Calculated properties

According to r2SCAN+rVV10, the band of the symmetric Si-Cl stretch of Cl bonded to Si (the 2nd highest in wavenumber of 3 such; one mode per cell) at the reacting site after the step O-H* + Si2Cl6 → O-Si(SiCl3)Cl2* + HCl (SiCl3 = trichlorosilyl) on a-InGaZnO₄ terminated by OH at an areal density of 6.9 nm⁻² (computational cell 1.2 nm² in area) (remark: such values missed their lab check in r2SCAN+rVV10; one small patch, and a learned potential made the glass; the product may have lower forms) has a harmonic vibrational frequency of 453 cm⁻¹ and a harmonic frequency with H replaced by D of 453 cm⁻¹.